Computed values

formula  space group  case  method  remark  result
gas-phase EI fragmentation pathway SiCl3(NH2) + e⁻ → [SiCl3]⁺ + NH2 + 2e⁻  -  -  r²SCAN-D4//ωB97X-D3(BJ)  not checked against measurements  0 K thermochemical threshold energy 12.34 eV
amorphous HfO2 with 6.7 OH per nm²  -  reaction [C6H5N]H* + Hf(NEtMe)4 → [C6H5N]Hf(NEtMe)3* + HNEtMe (Hf(NEtMe)4 = tetrakis(ethylmethylamido)hafnium) at a full inhibitor layer of aniline (bound by aniline + OH* → C6H6N* + H2O; 4.2 per nm²), 1.19 nm² cell  HSE06-D3(BJ)//r²SCAN+rVV10  not checked against measurements; a higher saddle may lie on the way; an unconfirmed saddle; crowded by its periodic images; one patch of a glass that a learned potential made  barrier height measured from the adsorbed state 2.58 eV
AlSb  F-43m  slip by 1/2[1-10] on the (111) plane, cut through the narrowly spaced double layer, i.e. the glide set  PBEsol on r²SCAN geometries  not checked against measurements  unstable stacking energy, atoms relaxed only perpendicular to the fault plane 2834 mJ/m²
a shorted capacitor of wurtzite Al0.67Sc0.33N (0001) between Al(111) electrodes  -  16 cation planes thick, ordered alloy with zigzag chains of the rarer cation, fcc Al strained to fit the film, abrupt single-domain model  RPBE on r²SCAN+rVV10 geometries  not checked against measurements; an electrode reconstructed  Ez in the film (+z along the out-of-plane polarization) 0.5 MV/cm
2×1-reconstructed Si(001), otherwise H-terminated  -  reaction SiHCl* → Si* + HCl(g) (elimination from an adsorbed fragment; the group's Cl leaves with one of its own H atoms) bridging the two atoms of one dimer (Si and Si), 2.36 nm² surface cell  r²SCAN+rVV10  -  ZPVE correction to the activation barrier -0.12 eV; ZPE correction to the reaction energy, with separated products as the final state -0.08 eV
BH3(ads) on Ir(211)  -  -  detailed balance with unit sticking on RPBE//rev-vdW-DF2  the same calculation in rev-vdW-DF2 missed its lab check on binding energies; some starts fell apart, so it may be short-lived  common logarithm of the desorption rate coefficient k_des in s⁻¹ at 200 °C -3.5; common logarithm of the desorption rate coefficient k_des in s⁻¹ at 300 °C 0.0; common logarithm of the desorption rate coefficient k_des in s⁻¹ at 400 °C 2.4
rock-salt NTi  -  complex of a C substitutional on N and a vacant N site (C_N–Va_N), in the energetically most favorable arrangement on its migration route  RPBE  a rival form or path lies close; not checked against measurements  V_rel 0.9 Å^3
the gas-phase ion-pair formation e⁻ + SiH2(NH2)2 → SiH2(NH2)⁺ + NH2⁻ + e⁻  -  -  r²SCAN-D4//ωB97X-D3(BJ)  not checked against measurements  0 K thermochemical threshold energy 10.56 eV
gaseous NiCl2(NMe3)  -  name: dichloro(trimethylamine)nickel  ωB97M-V without VV10//ωB97X-D3(BJ)  -  dipole moment 6.02 D
amorphous InGaZnO_x (In/Ga/Zn molar ratio 1/1/2)  -  In atom (neighbours O at 2.10, 2.11, 2.13, 2.16 and 2.18 Å; nearest metal Zn at 3.04 Å; 4.44 Å from the defect) at an O vacancy (charge +1; the missing O was bonded to 2 In and 2 Zn; nearest metals Zn at 1.8 Å, In at 2.2 Å, In at 2.5 Å, Zn at 2.6 Å and Ga at 3.3 Å)  r²SCAN  not checked against measurements; a learned potential made the glass; this method's Ga and In couplings were 30 to 70% too small in two measured radicals; the isotropic part lacks core polarization; this form is never the stable one in HSE06  ¹¹⁵In hyperfine tensor average (Axx + Ayy + Azz)/3 70.7 MHz; smallest-magnitude principal value of the ¹¹⁵In hyperfine tensor 69.5 MHz; middle eigenvalue of the In-115 hyperfine matrix (ordered by magnitude) 69.7 MHz; principal hyperfine parameter Aii of ¹¹⁵In (largest in magnitude) 72.8 MHz
Si at the coincidence interface of Rh(111) with N-terminated WC-type TaN(0001)  -  one solute atom per 1.00 nm², matched at 16:13 surface cells, rotated by 13.9°, TaN strained by 1.5% and 1.5%  r²SCAN  not checked against measurements; an idealized interface, with no sites tried inside the TaN; the host has moments that may be an artifact; the fracture surfaces are metastable  solute free-surface segregation energy, Rh fracture surface vs bulk Rh substitutional site (negative if favourable) -0.61 eV
free-standing Hf0.5Zr0.5O2 slab (parent phase: polar orthorhombic Pca21, orientation: (110), cation layers: 8)  -  polar along c, Hf and Zr ordered in alternate layers, after adsorption of 3 NH3 on each face of the 37 Å² cell  r²SCAN+rVV10  not checked against measurements; some molecules are loosely bound and turn easily; sensitive to the arrangement of H; the k-mesh can miss a band edge  energy from the valence band maximum to the vacuum level (average of both surfaces) 5.25 eV; electron affinity referenced to the mean vacuum level of the two surfaces 0.83 eV; calculated band gap (counting any surface states) 4.42 eV
N4Si3  P63/m  β-Si3N4 type, under purely uniaxial compressive stress along [0001]  r²SCAN  -  interatomic distance of the most elongated Si-N neighbor pair at 10% strain in compression 1.727 Å
3C-CSi  F-43m  native C interstitial (C_i), 3C polytype, charge +1, spin 1/2, about D2 symmetry, nucleus: Si with 4 C at 1.87 to 1.89 Å, 7.35 Å from the atom with the most spin, mean of 4 alike  r²SCAN on HSE06 geometries  the isotropic part lacks core polarization  isotropic hyperfine constant a(²⁹Si) -7.78 MHz; anisotropic part b of the silicon-29 hyperfine interaction (where A∥ = a + 2b) -0.22 MHz
the gas-phase dissociative ionization e⁻ + Mo(EtCp)(CO)2(NO) → Mo(EtCp)(CO)2⁺ (rearranged) + NO + 2 e⁻  -  -  PBE0-D3(BJ)//ωB97X-D3(BJ)  not checked against measurements; a ground state's spin is unsure  0 K thermochemical threshold energy 10.17 eV
SiH4 adsorbed on hydroxylated MgO(111), with 13.1 bridging OH per nm²  -  molecularly adsorbed at 1.09 per nm²  rev-vdW-DF2//r²SCAN+rVV10  not checked against measurements  ΔE_ads (negative means binding) -0.17 eV